| compound | case | theory | remark | shortest bond length Ni-Al [Å] | longest bond length Ni-Al [Å] | shortest bond length Ni-Ni [Å] | longest bond length Ni-Ni [Å] | bond length Ni-C (to the adsorbate) [Å] |
|---|---|---|---|---|---|---|---|---|
| bare NiAl(110) | surface Ni atom (bonded to 6 Al and 4 Ni, and to C of the adsorbate; 0.1 Å below the adsorbate-free surface's top heavy atom; one of 2 alike) beside reacted GaEt3 (split into C4H10Ga (on Al and Ni) and C2H5 (on Al and Ni)), coverage 1.08 per nm² | r²SCAN+rVV10 | other products may be lower | 2.43 | 2.52 | 2.82 | 2.93 | 2.36 |